formula	symmetry	case	functional	remark	result
c-silicon	-	boron–gallium complex (B_Si–Ga_Si), charge 0, C3v symmetry, local vibrational mode: the only one, 2-fold degenerate	r2SCAN	the structure may be metastable in r2SCAN; the ground state's spin is unsure; the structure changed as it relaxed	share of the mode's kinetic energy (on the defect's B) 0.79; share of the mode's kinetic energy (on a Si 2.04 Å from the defect's B) 0.07; share of the mode's kinetic energy (on a Si 2.05 Å from the defect's B, the higher in share of 2 such) 0.06; share of the mode's kinetic energy (on a Si 2.05 Å from the defect's B, the lower in share of 2 such) 0.06
quartz (silica)	P3₂21, #154	phosphorus–hydrogen complex (P_Si–Hᵢ), charge 0, C1 symmetry, local vibrational mode: the 3rd highest of 6, a bend or wag of H across its bond to P	r2SCAN	may lie within the host's longitudinal optical band	share of the mode's kinetic energy (on the defect's H) 0.83; share of the mode's kinetic energy (on an O 1.60 Å from the defect's P, the higher in share of 2 such) 0.09; share of the mode's kinetic energy (on an O 1.60 Å from the defect's P, the lower in share of 2 such) 0.03; angle of the motion from the c axis (for the defect's H) 73 degrees